Computed values

At the r2SCAN on r2SCAN+rVV10 geometries level, an O atom (in C3H7O; bonded to C, and to Si of the surface) of reacted AlMe2(OiPr) (split into Al (on N), 2 × CH3 (on Si) and C3H7O (on Si)) on clean β-Si3N4(0001) surface (at a coverage of 0.67/nm²) (remark: the surface is metastable, as it has a lower form; other products may be lower) shows an O Bader charge (ground state) of -1.44 e, a Bader charge on O in the core-hole state, including the charge of the hole of -0.83 e and an increase in the adsorbate's Bader electron population with the core hole (an overestimate of the charge transfer) of 0.20.